Simulation summary

At the r2SCAN with HSE06 band edges level, H at an interstitial site (Hᵢ) in YCuSe₂ (P2/m) (in the growth that favours it most) (remark: further charges may be stable) shows an E_f(q = +1, EF = E_VBM) of 1.13 eV, an E_f(q = 0, EF = E_VBM) of 2.04 eV and an E_f(q = -1, EF = E_VBM) of 2.81 eV. At the r2SCAN with HSE06 band edges level, Li on Zn's site in Sr2ZnWO6 (P21/c) (in the growth that favours it most) (remark: The perfect crystal gains by a distortion that a defect or a carrier set off in another calculation, so it is probably unstable at 0 K, and these numbers are for the undistorted form) shows an E_f(q = -1, EF = E_VBM) of 1.90 eV.